1. zinc-blende BN(100) with a TaN(10-11) (P-62m) overlayer, lattice match 2: r2SCAN+rVV10 shortest distance across the interface 1.57 Å, potential step due to the interface dipole -3.20 eV
2. PbTiO3/CaZrO3 on SrTiO3(001): a dielectric-dependent hybrid+SOC (remark: this method failed a lab check: barrier for electrons) conduction band step from PbTiO3 to CaZrO3 2.31 eV